Within PBEsol, BaSrMo2O6 in P4/mmm (+2% biaxial strain in the (110) plane, other dimensions held) (remark: doubtful) is found to have a DOS near E_F (about ±0.2 eV) of 0.376 states/eV per atom and a strain energy per atom of 13.15 meV/atom. Within PET-OMAD-S (machine-learned potential), Zr₃WGe₃Si₅ in #3 (remark: without LO-TO splitting) is found to have a maximum zone-center phonon frequency (no LO-TO splitting) of 381 1/cm. ordered AlP₀.₅Sb₀.₅ in #123 (external pressure of 3 GPa) was studied in optB88-vdW, where its DOS near E_F (about ±0.2 eV) equals 0.531 states/eV per atom. Within PBEsol, PbSn₄Te₅ in #139 (+3% isotropic strain within the (100) plane) is found to have a mean atomic volume of 32.9 Å^3/atom. RuBiO₃ in #148 was studied in PBE+D3(BJ), where its density equals 8.117 g/cm3, its avg. NN distance r_NN equals 2.059 angstrom, its a-axis length equals 5.264 angstrom, its cell parameter along the c axis equals 18.32 angstrom and its average distance from the Ru site to its 6 nearest neighbors equals 2.034 angstrom. Within r²SCAN+rVV10, CsPbBr3 in Amm2 (+2.4% uniaxial strain along [010]) is found to have a theoretical band gap of 2.20 eV. A two-dimensional (2D) nanosheet of In₅GaS₆ (at the lattice parameters of In₅GaSe₆) was studied in PBE, where its theoretical direct band gap equals 1.403 eV. Within PBE, pyrochlore Y2Ge2O7 in Fd-3m (+1.2% uniaxial strain along [111]) is found to have an electron effective mass m* of 0.31 m_e.